{"formula": "ZnCdSn2O6", "sg": "R3", "case": "In substituting for Sn (site 2 of 2), 1 in 8", "xc": "PET-OMAD-S (machine-learned potential)", "ΔE_sub [eV]": 1.36}
{"formula": "LiAl", "sg": "R-3m", "case": "Mg substituting for Li, under +2% of biaxial strain in the (111) plane, 12.5% Mg", "xc": "PBEsol", "unit cell dimension a [Å]": 4.558, "c-axis length [Å]": 11.01, "avg. dopant–NN distance (8 neighbors) [Å]": 2.823, "atomic volume change ΔΩ/Ω0 [%]": 1.022}
{"formula": "Ta2Nb2C3", "sg": "R3m, no. 160", "case": "neutral V_Nb (6-fold site), 28-atom supercell, elemental reference states", "xc": "MACE-MPA-0 (machine-learned potential)", "formation enthalpy [eV]": 4.42}
{"formula": "(110) zinc-blende HgTe surface", "case": "14.0 Å thick film", "experiment": "HgTe (F-43m): ionisation energy = 5.5 eV (photoelectric threshold)", "xc": "PBEsol", "ionization potential [eV]": 4.83}